Task: estimate the hybrid DFT (HSE06) result for Ge1 O6 Si2 (C2, monoclinic).
Answer: calculated maximum bandgap in the neighbourhood of the Fermi energy 6.467 eV and calculated ε(lowest unoccupied) − ε(highest occupied) 6.467 eV

Q: What does AM05 give for Al2 As1 B3 In1 Sb5 (P1, triclinic) (remark: doubtful: it includes the strain energy of another functional's geometry)?
A: The alloy formation enthalpy from the Cm parent compounds Al2InB3Sb6 and Al2InB3As6 is -38.63 meV atom⁻¹.

Q: What does SevenNet-0 (machine-learned potential) give for a two-dimensional crystal of ordered Hf0.5Zr0.5SeTe (P2/m, monoclinic) (1-layer slab) (remark: doubtful: it includes the strain energy of another functional's geometry)?
A: The formation energy per atom is -1.09 eV atom⁻¹.

Task: estimate the DFT (PBE) result for Br substituting for Te (next to 6 Bi) in a sheet of GeBi2Te4 (under +3% of biaxial strain in its plane, 6.25% Br) (remark: doubtful).
Answer: electron work function 4.29 eV

Q: What does DFT (PBEsol) give for a film with its surfaces parallel to the (0001) planes of Ni1 Pt2 (t_film ≈ 13 Å, surface ∥ parent {111}_cubic)?
A: The density of electronic states g(E) within roughly 0.2 eV on either side of the Fermi level is 1.506 states/eV per atom, the spin polarization near the Fermi level is -57.21 % and the largest on-site spin moment is 0.901 μ_B.

Task: estimate the MACE-MPA-0 (machine-learned potential) result for O substituting for N in Al3NP2 (C222) (1 in 4).
Answer: ΔE_sub -1.54 eV

Q: What does DFT (PBE) give for ordered Si0.5Ge0.5 (Pm, monoclinic)?
A: The formation energy per atom is 0.03 eV atom⁻¹.

Task: estimate the MACE-MPA-0+D3(BJ) (machine-learned potential) result for AlIn2GaO6 (R3).
Answer: bulk modulus 174 GPa

Task: estimate the PET-OMAD-S (machine-learned potential) result for ordered Sn0.125Si0.875C (Cm, monoclinic).
Answer: bulk modulus 201 GPa

Task: estimate the DFT (PBEsol) result for ordered Na0.25Li0.75AlO2 (C2, monoclinic).
Answer: longitudinal sound speed in the polycrystalline material 7.590 km/s, speed of sound (shear waves, polycrystal) 4.156 km/s and Debye temperature derived from elastic moduli 619.0 K

Task: estimate the DFT (PBEsol) result for ordered Pt2Ge0.5Si0.5 (C2/m, monoclinic).
Answer: unit cell dimension a 7.276 angstrom, lattice parameter b 3.938 angstrom and c lattice constant 7.276 angstrom

Task: estimate the r2SCAN+D3(BJ) result for a sheet of In2SeS (Cm) (1 layer).
Answer: energy of cleavage 0.39 J m-2